{"formula": "MgHgZn2Te4", "sg": "I-4", "xc": "PET-OMat-S (machine-learned potential)", "remark": "without LO-TO splitting", "highest-frequency Γ mode without LO–TO splitting [cm⁻¹]": 237}
{"formula": "Ag2ZnGa", "sg": "Cmmm", "xc": "BEEF-vdW", "remark": "without LO-TO splitting", "highest-frequency Γ mode without LO–TO splitting [cm⁻¹]": 161}